Calculated properties

formula & space group & system & method & remark & work function [eV] \\
\hline
TiNb2Zn6 & P6/mmm & (10-10)-oriented surface, 12.6 Å thick film & DFT (r2SCAN) & - & 4.79 \\
VSn2 & P6222 & (0001) surface, 9.7 Å film & HSE12 & doubtful & 4.15 \\